surface step TiNF2* + H* → TiNF* + HF* on the N/Ti-terminated (100) face of TiN by rev-vdW-DF2 (remark: freeing the products takes more than this barrier; a reactant or product has no intact minimum) => Ti-F bond length in the transition state (breaking bond) 3.23 Å, r(F···H) of the newly forming bond in the transition structure 0.99 Å, transition-state imaginary-mode wavenumber with immobile slab atoms, sign dropped 76 cm-1, net Bader charge of the adsorbate at the transition state -0.63 e, zero-point energy correction to the forward activation energy 0.07 eV